DFT results

r²SCAN gives the (10-10) hexagonal Al2Fe3Ge surface (P63/mmc) (4.2 Å slab) a magnetization M of 1.29 Bohr magnetons per atom.

PBEsol+SOC gives hexagonal PuBr3 (P63/m) a magnetization M of 1.17 Bohr magnetons per atom.